Calculated properties

SrCd2Bi2 (C2/m), on the lattice of SrZn2Bi2 by GGA-PBEsol (remark: without LO-TO splitting) → highest zone-center phonon 136 cm-1